formula  space group  system  method  result  experimental value
cubic HfZr2N4  Fd-3m  -  DFT-r2SCAN  r2SCAN full-QHA average linear CTE at room temperature 6.3 ppm/°C; fraction of the positive contribution to thermal expansion canceled by modes with negative Grüneisen parameters at room temperature (r2SCAN) 0.00 %; r2SCAN thermal pressure coefficient between 300 and 1000 K 4.70 MPa/K  -
orthorhombic lead sulfide  Cmcm  -  DFT-HSE06  theoretical band-gap energy 1.61 eV  PbS (phase not stated): band gap 0.41 eV (direct, bulk)
monoclinic LaBiO4  C2/c  -  r2SCAN+rVV10  ΔHf -2.20 eV/atom  -
monoclinic Ba3Ta2Nb4Si4O26  Cm  -  r2SCAN with the gap of HSE06, with independent particles  film extinction coefficient at 193 nm 1.03; real part of the film's complex refractive index at 193 nm 2.26  -
Sr4HgAl6O14  I-42m  -  DFT-r2SCAN  net spin moment 0.00 Bohr magnetons per atom  -
rhombohedral PbBi3  R-3m  -  r2SCAN+rVV10, from the Fermi surface  average unscreened plasma frequency 5.08 eV  -
monoclinic barium orthotitanate  P21/c  -  r2SCAN+U  net spin moment 0.00 Bohr magnetons per atom  -
monoclinic Zn2Be11S12  C2/c  -  DFT-r2SCAN  ΔHf -1.11 eV/atom  -
cubic LiCuO2  Fd-3m  -  r2SCAN+U  theoretical lowest direct bandgap 1.43 eV  -
corundum-type Co4Nb2O9  -  temperature: 300  Boltzmann equation in the hybrid HSE06  HSE06-BTE average phonon linewidth normalized by frequency at room temperature 3.59 %; coherence fraction κC/κL at room temperature (HSE06, BTE) 18.56 %  -
trigonal SmBiAl2Mo2O12  P-3  -  r2SCAN+U  atomic volume 12.1 Å3/atom  -
cubic Sr4TiTa3O12  Im-3m  -  DFT-r2SCAN  spectral width of the hyperbolic region 0.00 eV; lowest principal plasma energy 4.31 eV; principal plasma energy ratio ħω_p,mid/ħω_p,max 1; polarization contrast in reflectance at 633 nm 0 points; avg. imaginary dielectric constant from band-to-band transitions (800–2500 nm) 0.2  -